Q: What does r2SCAN give for a (100) slab of Cs2CoSe2 [Ibam, no. 72]?
A: The surface energy γ is 0.18 J/m2.

Task: estimate the r2SCAN+U result for LuVO3 [Pnma, no. 62].
Answer: volume per atom 10.9 Å³/atom

Task: estimate the r2SCAN result for CeRuGe5 [I4/mcm].
Answer: magnetic moment 0.00 μB/atom

Task: estimate the r2SCAN result for K2PbF4 [Pbam, no. 55].
Answer: magnetic moment 0.00 μB/atom

Q: What does diffusion Monte Carlo on cohesion (with LDA's fixed nodes) give for Cs2(N3)Cl [P4/mbm, no. 127]?
A: The cohesive energy E_coh from diffusion quantum Monte Carlo is 3.67 eV per atom.

Task: estimate the r2SCAN result for a (10-14) slab of NaSrBr3 [R-3, no. 148].
Answer: surface energy γ 0.20 J/m2

Task: estimate the r2SCAN+rVV10 result for YPt2In [P6_3/mmc, no. 194].
Answer: ΔEf -1.06 eV per atom

Task: estimate the r2SCAN+rVV10 result for the (20-1) surface of SiI2Br [C2/m].
Answer: surface energy γ 0.11 J/m2

Task: estimate the spin-polarised G0W0@HSE06 result for Al3CrO6 [R3, no. 146] (start: HSE06).
Answer: onset of empty d states above EC in HSE06-based G0W0 0.00 eV

Q: What does r2SCAN+U give for NaCr3O8 [C2/m, no. 12]?
A: The largest atomic magnetic moment is 2.32 μ_B, the saturation magnetization is 0.00 T and the energy of the lowest non-ferromagnetic order relative to the ferromagnetic state is -5 meV per magnetic atom.

Task: estimate the r2SCAN result for a (10-12) slab of HfMn3 [P3m1, no. 156].
Answer: surface energy γ 2.07 J/m2

Q: What does DD-r2SCANH with spin-orbit coupling give for stannite-type copper magnesium tin sulfide?
A: The computed Eg is 1.74 eV.
Experimentally, it has a band gap of 1.6 eV.